compound & system & method & harmonic wavenumber of the lowest-frequency vibrational mode [cm-1] \\
\hline
gaseous Cu(tfac)2 & from the crystal with space group P-1, 1 formula unit per primitive cell & rev-vdW-DF2 & 9 \\
gaseous Al(C5H7O3)3 (C5H7O3 has SMILES COC(=O)C=C(C)[O-]) & from the crystal with space group P-1, 2 formula units per primitive cell & rev-vdW-DF2 & 12 \\
gaseous C9H27B3N6 (SMILES CN(C)B1N(C)B(N(C)C)N(C)B(N(C)C)N1C) & from the P$\bar{1}$ crystal, 2 f.u. per primitive cell & rev-vdW-DF2 & 50 \\